scalar-relativistic r²SCAN run on isolated neutral Cu–Sb atom pair, lowest-energy state found, with respect to the isolated atoms (remark: not checked against measurements) finished: interatomic potential energy U(r) at r = 1.3 Å = 38.81 eV, interatomic potential energy U(r) at r = 1.4 Å = 23.95 eV, interatomic potential energy U(r) at r = 1.5 Å = 14.43 eV, interatomic potential energy U(r) at r = 1.6 Å = 8.267 eV, interatomic potential energy U(r) at r = 1.8 Å = 1.641 eV, interatomic potential energy U(r) at r = 2 Å = -1.078 eV
HSE06 on r²SCAN+rVV10 geometries run on 6-layer stack of H-MoTe2 in AbA BcB CaC AbA BcB CaC stacking, stacking sequence read from the bottom up, capital letters denote anions (remark: not checked against measurements) finished: atom-averaged electrostatic potential of layer 2 minus that of layer 1 (counting from the bottom) = -43.4 mV, atom-averaged electrostatic potential of layer 3 minus that of layer 2 (counting from the bottom) = -53.2 mV, atom-averaged electrostatic potential of layer 4 minus that of layer 3 (counting from the bottom) = -53.4 mV, atom-averaged electrostatic potential of layer 5 minus that of layer 4 (counting from the bottom) = -53.5 mV, atom-averaged electrostatic potential of layer 6 minus that of layer 5 (counting from the bottom) = -59.2 mV
rev-vdW-DF2 run on the reaction Rh(cod)Cp(g) + 1/2 CH3CH(CH3)OH(g) → Rh(s) + cod(g) + CpH(g) + 1/2 CH3C(CH3)O(g), cod: 1,5-cyclooctadiene (remark: this method missed its lab check, putting depositions too far uphill) finished: electronic reaction energy ΔEr = 0.62 eV, Gibbs free energy of reaction at 200 °C and 1 bar partial pressure of each gas = -0.40 eV, Gibbs free energy of reaction at 300 °C and 1 bar partial pressure of each gas = -0.60 eV, Gibbs free energy of reaction at 400 °C and 1 bar partial pressure of each gas = -0.80 eV
r²SCAN ΔSCF on r²SCAN+rVV10 geometries run on OH-terminated m-HfO2(-111) (terminal OH: 2.3 nm⁻², bridging OH: 2.3 nm⁻²), surface O atom (bonded to 2 H and Hf; donating an H bond to O; 0.1 Å above the adsorbate-free surface's top heavy atom) beside reacted ZrCl4 (split into Cl3Zr (on Hf and O) and Cl (on Hf)), surface coverage 0.76 nm⁻² (remark: its lab check passed, but had no case like this; other products may be lower) finished: O 1s XPS binding energy referred to the vacuum level of the surface before adsorption and calibrated to a single measured peak = 538.75 eV, O 1s core-level shift with respect to the substrate line = 3.55 eV, O 1s core-level shift excluding final-state screening, relative to the same line of the substrate = 1.70 eV, final-state contribution to the O 1s core-level shift relative to the substrate peak = 1.85 eV
HSE06-D3//r²SCAN+rVV10 run on B2H6 on the clean bixbyite Y2O3(111) surface, molecularly adsorbed at 0.52 per nm² (remark: not checked against measurements; at best metastable, as a reacted form is lower in r2SCAN+rVV10) finished: E_ads (negative for stable adsorption) = -0.71 eV
r²SCAN+rVV10 run on bare Ru(0001), reaction OctSH → C8H17S* + H* (by C-H scission; OctSH = 1-octanethiol), 1.57 nm² cell finished: QTAIM charge of the reacting Ru atom at the transition state = 0.06 e, QTAIM charge of the reacting C atom at the transition state = -0.22 e, QTAIM charge of the reacting H atom at the transition state = 0.00 e
HSE06 (partly with r²SCAN force constants) + T-matrix and Boltzmann transport run on β-Si3N4, B replacing N, threefold-axis N site (2c), charge state 0, off-site B configuration, defect density 1 × 10^20 cm^-3, isotropic average (remark: the same calculation in r2SCAN missed its lab check; this method makes the pure crystal's conductivity far too high; a defect's relative effect may be much too large) finished: decrease in the lattice contribution to the thermal conductivity at 300 K = 35 %
PBEsol run on alpha-Al2O3 (R-3c, No. 167), Ga hopping between interstitial positions, path: the lowest for long-range travel, charge +1 (remark: not checked against measurements) finished: diffusion energy barrier = 1.76 eV
RPBE//rev-vdW-DF2 run on surface decomposition of SiHBr2* to SiHBr* + Br* on the Si termination of TiSi2(111) in the C54 phase (remark: the saddle has no imaginary mode on a rigid slab) finished: forward barrier Ea,fwd, referenced to the adsorbed reactant = 0.03 eV
rev-vdW-DF2 run on adsorbed H atom on H-precovered Mo(321), precoverage 7.8 × 10¹⁴ cm⁻², surface cell area 1.67 nm² finished: q_ads (Bader) = -0.44 e, work-function difference between the surface with and without the adsorbate = -0.01 eV, wavenumber of the stiffest harmonic adsorbate mode = 1298 cm⁻¹
DD-PBE0 run on interstitial O in non-crystalline Ga2O3, peroxide dumbbell when relaxed at charge 0, O–Ga bonds of 1.97/2.01 Å at one end and 1.88/2.12 Å at the other, εF at CBM, vs. ½O2 (remark: a learned potential made the glass; not checked against measurements, and a related check on crystals missed; one site in one model) finished: E^f (q = 0) = 1.10 eV, E^f (q = -2) = -3.67 eV
HSE06 on r²SCAN+rVV10 geometries run on (In, Ta) co-doped monoclinic Hf0.5Zr0.5O2 (P21/c) with 6.25% In and 6.25% Ta on the cation sites, fully relaxed, single Hf14Zr14In2Ta2O64 SQS (remark: not checked against measurements) finished: HOMO energy relative to the polar Pca2_1 phase, anion-aligned = 0.02 eV, CBO with respect to the polar Pca21 phase, aligned at the anions = -0.20 eV
detailed balance with unit sticking on rev-vdW-DF2 run on CH3CH(CH3)NCCH2 on the Si-terminated (111) surface of CoSi2 (remark: this method missed its lab check on binding energies) finished: log10(kd/s⁻¹) for desorption at 200 °C = -5.9, log10(kd/s⁻¹) for desorption at 300 °C = -1.5, log10(kd/s⁻¹) for desorption at 400 °C = 1.5
r²SCAN ΔSCF on r²SCAN+rVV10 geometries run on bare Co(0001) surface, surface Co atom (bonded to 9 Co, and to C of the adsorbate; 0.1 Å above the adsorbate-free surface's top heavy atom; one of 3 alike) beside reacted GaEt3 (split into C4H10Ga (on Co) and C2H5 (on Co)), surface coverage 1.19 nm⁻² (remark: its lab check passed, but had no case like this; other products may be lower; about the mean of a spin-split line) finished: Co 2p3/2 core-level shift with respect to the substrate line = -0.06 eV, Co 2p3/2 core-level shift excluding final-state screening, relative to the same line of the substrate = -0.11 eV, final-state contribution to the Co 2p3/2 core-level shift relative to the substrate peak = 0.05 eV
r2SCAN run on W (Im-3m), S on W's site at the top of the slip by 1/2[1-11] on (110) (remark: not checked against measurements; a lower structure may be missing) finished: E_seg at the site nearest the fault plane, negative for binding = -1.407 eV, change in fault energy per 1% of sites, estimated for a dilute random solid solution = -75.3 mJ/m²
LDA run on tetragonal (P42/nmc) HfO2 doped with Ta on 12.5% of the cation sites and charge-compensating vacancies on 3.12% of the cation sites, fully relaxed, single Hf27Ta4O64 SQS (remark: not checked against measurements; the tetragonal cell is distorted, and is tetragonal only on average) finished: mean high-frequency relative permittivity = 5.27
transition-state theory on rev-vdW-DF2//r²SCAN+rVV10 run on (2×1) Si(100) with one hydrogen atom chemisorbed on each atom of the surface dimers, etch step (*Si)2(*SiH)CF + HF(g) → (*Si)2CHF + *SiHF (HF breaking the C-Si dimer bond; C in place of the reacting Si atom), 1.18 nm² surface cell (remark: r2SCAN+rVV10 missed its lab check on barriers) finished: log₁₀[r(1 Torr, 25 °C)/s⁻¹] for reaction from the gas phase (r per free site) = -17.7, log₁₀[r(1 Torr, 250 °C)/s⁻¹] for reaction from the gas phase (r per free site) = -8.6, log₁₀[r(1 Torr, 600 °C)/s⁻¹] for reaction from the gas phase (r per free site) = -3.7, log base 10 of the per-second reaction rate constant of the adsorbed species at 25 °C = -12.2, log base 10 of the per-second reaction rate constant of the adsorbed species at 250 °C = -1.5
transition-state theory on r²SCAN+rVV10 run on OH-terminated amorphous SiO2 (4.1 OH nm⁻²), reaction [C8H11O2Si]* + Mo(CO)6 → [C8H11O2Si]Mo(CO)5* + CO at a full inhibitor layer of trimethoxy(phenyl)silane (bound by SiPh(OMe)3 + H* → SiC8H11O2* + CH4O; 2.1 per nm²), less one molecule per cell,, surface cell area 1.45 nm², p = 10 Pa (remark: not checked against measurements; one patch of a glass that a learned potential made; the reference layer relaxed to a lower form; the slab has a lower form; with estimated vibrations) finished: log10 of the first-order pre-exponential factor for reaction of the adsorbed species in s⁻¹ at 250 °C = 12.2, base-10 logarithm of the unimolecular rate constant from the adsorbed state in s⁻¹ at 250 °C = -3.4
r²SCAN+rVV10 run on a parallel bilayer of WSi2N4 on MoSi2N4 in AbBcBbA BcCaCcB stacking, sites lettered from the bottom, anions in capitals, strained to a common lattice (remark: not checked against measurements) finished: zone-center VBM energy with the top-side vacuum level set to zero = -5.212 eV, fraction of the VBM state localized on layer 1 from the bottom = 13 %, fraction of the VBM state localized on layer 2 from the bottom = 87 %, vacuum-aligned CBM at K (top-side vacuum reference) = -3.436 eV, fraction of the CBM state localized on layer 1 from the bottom = 100 %, fraction of the CBM state localized on layer 2 from the bottom = 0.00 %
optB88-vdW//rev-vdW-DF2 run on Mo/N-terminated β-Mo2N(001) with adsorbed Mo(HCl)(NH) (remark: the same calculation in rev-vdW-DF2 missed its lab check; some starts fell apart, so it may be short-lived) finished: energy of formation from Mo(s), HCl(g), NH3(g) and H2(g) = 0.36 eV
CCSD(T)//ωB97X-D3(BJ) run on gas-phase dissociative ionization e⁻ + NHMe → NMe + H⁺ + 2 e⁻, parent molecule: methylaminyl radical (remark: not checked against measurements) finished: thermochemical reaction threshold ΔE(0 K) = 17.18 eV
r²SCAN+rVV10 run on NH2 adsorbed on fluorinated rutile TiO2(110) with 5.2 terminal and 5.2 bridging F per nm², molecularly adsorbed at 0.87 per nm² (remark: the surface is metastable, as it has a lower form) finished: adsorbate net charge from Bader analysis = 0.17 e, vacuum level shift ΔE_vac due to adsorption = -0.84 eV, absolute net spin population of the adsorbate from Hirshfeld analysis = 0.93 μ_B
rev-vdW-DF2 run on decomposition SiHCl2* → SiHCl* + Cl* over Ni-terminated δ-Ni2Si(100), indexed with b < a < c finished: dTS(Cl-Si), breaking bond = 2.51 angstrom, magnitude of the imaginary vibrational wavenumber at the saddle point, slab kept rigid = 83 cm⁻¹, net Bader charge of the adsorbate at the transition state = -0.06 e, zero-point energy correction to the forward activation energy = -0.02 eV
r2SCAN run on interstitial Ni in a-SiCN:H with 39 at.% H, net charge 0, mean of the cells (remark: the glass is a bond-switching model) finished: Bader charge on the nickel (Ni) atom before migration = -0.09 e, initial-state total magnetic moment for migration = 0 μ_B, minimum Ni–neighbour separation at the beginning of the migration path = 1.68 angstrom, initial-state strain energy of the glass matrix for migration = 2.06 eV
r²SCAN-D4//PBE0-D3(BJ) run on gas-phase reaction BF3 + NH3 → BF2(NH2) + HF (remark: not checked against measurements; the barrier from the reactants' complex may be much higher) finished: enthalpy of activation at 298 K (one step, relative to separated reactants) = 48.8 kJ/mol
r²SCAN+rVV10 run on Sc-doped polar orthorhombic Hf0.5Zr0.5O2 (Pca2₁) with Sc on 12.5% of cation sites and charge-compensating vacancies on 3.12% of O sites, zero stress, single Hf14Zr14Sc4O62 SQS, single domain, axis 1 ∥ long axis, axis 3 ∥ P (fluorite reference) (remark: not checked against measurements; functionals disagree widely) finished: piezoelectric charge coefficient (d33) = 0.6 pm/V, film piezoelectric modulus d33,f under substrate clamping, along c = 0.17 pm/V
r2SCAN run on Pca2₁ ZrO2 with Ga on 6.25% and Nb on 6.25% of the cation sites, zero stress, single Zr28Ga2Nb2O64 SQS, single domain, axis 1 ∥ long axis, axis 3 ∥ P (fluorite reference) (remark: not checked against measurements) finished: C11 = 287 GPa, C22 = 366 GPa, C33 = 377 GPa, C23 = 123 GPa, C13 = 81 GPa, C12 = 105 GPa
r²SCAN-D4//ωB97X-D3(BJ) run on the gas-phase dissociative ionization e⁻ + NiOI → NiI + O⁺ + 2 e⁻ (remark: not checked against measurements; the double hybrid and the other functionals disagree) finished: thermochemical reaction threshold ΔE(0 K) = 17.73 eV
ωB97X-D3(BJ) run on gaseous PtOF⁻, triplet, anion of: fluorooxoplatinum finished: distance between the platinum and oxygen atoms = 1.761 angstrom, distance between the platinum and fluorine atoms = 1.954 angstrom, ∠F–Pt–O = 180 °
scalar-relativistic LDA run on isolated neutral As–Hf atom pair, lowest-energy state found, with respect to the isolated atoms (remark: not checked against measurements; lacks spin-orbit coupling, which matters here) finished: interatomic potential energy U(r) at r = 1.6 Å = 9.050 eV, interatomic potential energy U(r) at r = 1.8 Å = 0.155 eV, interatomic potential energy U(r) at r = 2 Å = -3.653 eV, interatomic potential energy U(r) at r = 2.2 Å = -4.846 eV
ωB97M-V//ωB97X-D3(BJ) run on reaction TiF2(NH2)(g) + e⁻ → TiF2(g) + NH2⁻(g) (remark: not checked against measurements) finished: thermochemical reaction threshold ΔE(0 K) = 3.40 eV
RPBE run on fcc Ir(111) / 1 atomic plane of hcp Ti(0001) / fcc Ir(111) junction, written from the bottom layer up, lattice-matched with 16:13:16 surface cells, strains up to 1.8%, close-packed rows misoriented by 14° at the lower interface and 14° at the upper, upper lead a twin of the lower (remark: the same calculation in r2SCAN missed its lab check; an idealized interface; a layer is distorted or partly rebuilt) finished: interfacial adhesion energy between the Ti and the upper Ir = 5.16 J m-2